Simulation summary

Formula  Symmetry  System  Method  Remark  Result
surface reaction H₂* + Cl* → HCl* + H* on the Al/Ru-terminated RuAl(110) surface  -  -  r²SCAN+rVV10//rev-vdW-DF2  not checked against measurements; the slab's lower magnetic state isn't used  reaction energy (each species adsorbed separately) 1.19 eV
In_Si substitutional defect near the amorphous SiO₂–amorphous InGaZnO₄ interface, model 2  -  4-coordinated site (all O) in amorphous SiO₂, 0.3 Å away from interface 1  TASK  one site in one model; includes a wider rearrangement of the stack; involves a charge at which the stack's own anions bond to each other; not converged with the cell's size; the same calculation in HSE06 missed its lab check  effective correlation energy U (charge 0) 0.79 eV
CTa  No. 225  interstitial sodium (Naᵢ) diffusion  r²SCAN  -  Bader charge of Na (in the lowest state) 0.68 e; magnetic moment of Na (in the lowest state) 0 μB; relaxation volume (in the lowest state) 17.9 Å³; shortest Na-C distance (in the lowest state) 2.06 Å; shortest Na-Ta distance (in the lowest state) 2.30 Å
cubic O₃Y₂  No. 206  scandium dopant on an yttrium site, Y site type: 6 × O at mean 2.28 Å, spin polarization 1 μB at q = +1 and 0 μB at q = 0  DD-r²SCAN  from an extrapolated curve; such values missed their lab check  relaxation energy (charge +1, from the geometry of charge 0) 1.21 eV; Huang Rhys factor (charge +1, from the geometry of charge 0) 32
Ir(211) surface step N₂H₄(a) → NH₂NH(a) + H(a) (1.6 MeCp/nm² preadsorbed)  -  surface cell area 1.82 nm²  RPBE//rev-vdW-DF2  -  activation barrier from the adsorbed reactant 0.63 eV; reverse activation barrier from the separately adsorbed products 1.28 eV
a-InGaZnO (In:Ga:Zn = 3:1:1)  -  Ga atom (bonded to 5 O at 1.87 to 2.05 Å), pristine, quenched model 7  r²SCAN  such values missed their lab check; a learned potential made the glass  quadrupole coupling C_Q of ⁷¹Ga 15.0 MHz; field-gradient asymmetry η 0.68
intermediate in the aqueous cleavage of the Si-C bond of SiF3-C6H5 (a cluster model of a low-k film, as made or after a plasma) by HF  -  3 further explicit waters, etchant at 1 mol/L, associative path; at this point: adduct  ωB97M-V/SMD//B3LYP-D4  -  Si-C Wiberg bond order (bond to the leaving group) 0.73; intrinsic atomic orbital charge on the central Si 1.95 e; intrinsic atomic orbital charge on the leaving C -0.45 e
a-In-Zn-O (cation ratio In:Zn = 1:3)  -  O atom (bonded to 2 In and 2 Zn; 3.21 Å from the defect) at an O vacancy (charge 0; the missing O was bonded to 2 In and 1 Zn; nearest metals Zn at 1.2 Å, In at 1.9 Å, In at 2.1 Å, Zn at 3.2 Å and Zn at 3.4 Å)  r²SCAN  such values missed their lab check; a learned potential made the glass  quadrupole coupling C_Q of ¹⁷O -3.27 MHz; field-gradient asymmetry η 0.72